Simulation summary

- amorphous phase of In-Ga-Zn-O with 4:2:3 cation stoichiometry, O atom (neighbours Zn at 1.95 Å (which has 4 O), Ga at 1.99 Å (5 O), In at 2.10 Å (5 O)), melt-quench model no. 2, without defects: r2SCAN meta-GGA (remark: not checked against measurements; a learned potential made the glass) initial-state ΔBE(O 1s) vs. the O mean in the defect-free film 0.22 eV
- freestanding ZrO₂ membrane with (001) faces and 2 cation layers, derived from the monoclinic P21/c polymorph, in-plane cell optimized, areas taken as A0 (as cut), no surface passivation: HSE06 on r2SCAN+rVV10 geometries (remark: not checked against measurements; the film left that phase as it relaxed, and what it became depends on the search) surface excess energy per unit area relative to the parent crystal, averaged over both sides 0.675 J/m2, energy with respect to the bulk monoclinic (P21/c) phase 565.7 meV per cation, magnitude of the vacuum-level offset between the two faces 0.00 eV
- monoclinic hafnium(IV) oxide [P2₁/c, no. 14], fluorine replacing oxygen (F_O), 1×10²⁰ defects per cm³ on 3-coordinated O sites, each of charge +1, excluding phonon scattering by free carriers: HSE06 (partly with r2SCAN force constants) + T-matrix and Boltzmann transport (remark: the same calculation in r2SCAN missed its lab check on dopants that give free carriers; the defect's scattering is probably a little low; the host's anharmonic force constants fit less well than usual) average phonon-defect scattering rate at 1.5 THz 0.37 ns⁻¹, average phonon-defect scattering rate at 2 THz 1.3 ns⁻¹, average phonon-defect scattering rate at 3 THz 7.7 ns⁻¹, average phonon-defect scattering rate at 4 THz 19 ns⁻¹, average phonon-defect scattering rate at 6 THz 36 ns⁻¹, average phonon-defect scattering rate at 8 THz 53 ns⁻¹
- orthorhombic Pca2_1 ZrO₂ with La and Ge on 6.25% and 3.12% of the cation sites and compensating V_O on 1.56% of the O sites, zero stress, single Zr₂₉La₂GeO₆₃ SQS cell, homogeneous polarization switching with polar and spacer layers interchanged: r2SCAN+rVV10 (remark: not checked against measurements; includes an atom's hop to another site) activation barrier for ferroelectric switching 26.2 meV per formula unit, energy offset of the reversed-polarization state from the starting state, without dopant migration 20.3 meV per formula unit, spontaneous polarisation along c, taken as half the switched charge 41.3 μC cm⁻²
- LiRhAl₂ [Fm3̄m, no. 225], single-crystalline, (110) top surface, I ∥ [11̄0], specularity parameter p = 0 at all surfaces: r2SCAN + a Boltzmann size-effect model (remark: not checked against measurements; its bulk resistivity comes from a calculation that missed its lab check) ρ(295 K) of a square wire, w = h = 5 nm 25.2 uOhm cm, ρ(295 K) of a square wire, w = h = 10 nm 16.7 uOhm cm, ρ(295 K) of a square wire, w = h = 20 nm 12.4 uOhm cm
- a-SiO₂ (4.1 OH/nm²), band of the Si-O stretch of O bonded to Hf and Si (mixed with the antisymmetric Hf-O stretch of O bonded to Hf and Si; the 3rd highest in wavenumber of 3 such; one mode per cell) at the reacting site after the step O-H* + (O)2HfCl2* → (O)3HfCl* + HCl (earlier: HfCl4 binds at O-H and loses Cl as HCl, then the grafted group loses Cl as HCl to another O-H), cell covering 1.5 square nanometres: r2SCAN+rVV10 (remark: not checked against measurements; one small patch, and a learned potential made the glass; the product may have lower forms) out-of-plane IR intensity per cell 14 km/mol
- beta′-MoO3 [P21/c]: rev-vdW-DF2 ω_max (no LO–TO splitting) 1005 1/cm, zero-point vibrational energy 0.074 eV atom⁻¹, vibrational entropy S_vib(298 K), per mol f.u. 75.2 J/(mol K)
- 3C-gallium monophosphide, zirconium replacing gallium (Zr_Ga), net charge +1 e: DFT (PBEsol) (remark: from a small supercell, whose images affect the defect strongly) onsite force constant Φii of the zirconium atom along any direction 13.7 eV/Å²
- pristine Rh(111) surface, reaction Me* + H* → CH4 (ligand's removal by adsorbed hydrogen; following CH4 → Me* + H*), cell cross-section 0.99 nm² parallel to the surface: rev-vdW-DF2//r2SCAN+rVV10 (remark: not checked against measurements; its electronic state is in doubt; r2SCAN+rVV10's magnetism here may be an artefact; the reference surface isn't in its lowest form) net reaction energy to the desorbed, separated products 0.06 eV, energy of reaction to the adsorbed products (desorption not included) -0.07 eV, desorption energy of the gas-phase product 0.13 eV
- second transition state in the aqueous cleavage of the Ta-O bond of TaO(OH)2-OTaO(OH)2 (a cluster model of Ta2O5) by two HF, 3 further explicit waters, etchant at 1 mol/L, its parts already together, a path on which the metal first binds the new group; at this point: Ta-F forms: ωB97M-V/SMD//B3LYP-D4 Ta-O WBO (bond to leaving group) 0.70, q_IAO(central Ta) 1.98 e, leaving O atom charge (IAO) -0.81 e, bond order (Wiberg) of the nascent Ta–F bond 0.04
- amorphous InZnO_x (In/Zn = 1/1), O atom (bonded to 1 In and 3 Zn at 1.93 to 2.17 Å), melt-quench model no. 3, without defects: r2SCAN with semicore states (remark: such values missed their lab check; a learned potential made the glass; the sign means little, as η is near 1) ¹⁷O quadrupole coupling constant (C_Q) -2.76 MHz
- gas-phase reaction SiBrI3 → SiBrI + I2: optB88-vdW//PBE0-D3(BJ) (remark: not checked against measurements) enthalpy of reaction at 298 K 241.7 kJ mol⁻¹